First-principles data

With harmonic transition-state theory on rev-vdW-DF2, we obtain for the cleavage of adsorbed Si2H6 into 2 surface-bound SiH3 fragments on the (0001) surface of ruthenium already carrying 1.9 acetylacetonate groups per square nanometer (1.59 nm² cell, acac: acetylacetonate) (remark: this method missed its lab check on clean surfaces' barriers; the barrier may be too high, as the path starts above the reactants' lowest state; an earlier saddle may be higher) a log10(reaction probability per collision from the gas) at 300 °C, site blocking by the layer ignored of 0.0.

With harmonic transition-state theory on RPBE//rev-vdW-DF2, we obtain for the reaction Ir(EtCp)(cod)* → Ir(cyclo[C(CHCH3)CHCHCHCH])(cod)* + H* on Ir(111) precovered with 3.7 CO per nm² (1.61 nm² cell, cod: 1,5-cyclooctadiene) (remark: any barrier to entering the layer is left out; may be too fast, as any rise to the separated fragments isn't counted) a log10(reaction probability per collision from the gas) at 300 °C, site blocking by the layer ignored of -17.4.

With harmonic transition-state theory on RPBE//rev-vdW-DF2, we obtain for *CH3CH2I → *CH2CH2I + *H on Rh(111) predosed with fluorine to 9.9 atoms nm⁻² (surface cell area 1.01 nm²) (remark: the barrier may be too high, as the path starts above the reactants' lowest state; any barrier to entering the layer is left out) a log10(reaction probability per collision from the gas) at 300 °C, site blocking by the layer ignored of -13.5.

Calculations on the bond-breaking step MoO2I2* → MoO2I* + iodine adatom on molybdenum (321) with a preadsorbed NH density of 12.6 nm⁻² (surface cell area 1.11 nm²) with harmonic transition-state theory on rev-vdW-DF2 (remark: this method missed its lab check on clean surfaces' barriers; may be too fast, as any rise to the separated fragments isn't counted) yield a log10(reaction probability per collision from the gas) at 300 °C, site blocking by the layer ignored of 0.0.

With harmonic transition-state theory on RPBE//rev-vdW-DF2, we obtain for the Si2H6* → 2 SiH3* reaction on silicon-terminated tetragonal MoSi2(112) precovered with 19.4 molybdenum atoms per nm² (surface cell area 1.24 nm²) (remark: the surface itself rearranges; the layer rearranges into a lower form than its reference; the path may rise further; only an estimate, as no saddle converged; further bonds break past the saddle) a log10 of the reactive uptake coefficient per gas-surface collision at T = 300 °C of 0.0.